compound; space group; functional; remark; result
trigonal Ca2Ag3; P-3m1, trigonal; PBEsol; without LO-TO splitting; highest Γ-point phonon frequency 190 cm⁻¹
CsRbCd2P2; P4mm; r2SCAN; -; computed lowest direct bandgap 0.895 eV